DFT results

Formula; System; Method; Remark; Excess stress per face along the cell's 7.11 Å edge (positive if tensile) [N/m]; Excess stress per face perpendicular to the cell's 7.11 Å edge (positive if tensile) [N/m]; Magnitude of the shear excess stress per face along the cell's 7.11 Å edge [N/m]
Pca2_1 HfO2 (111) slab in vacuum (5 cation layers); polar axis c, with 1 H2O taken up on each face per 45 Å² cell; r2SCAN+rVV10; "not checked against measurements; includes the effect of the field from its faces' net charge"; 1.17; 1.42; 0.23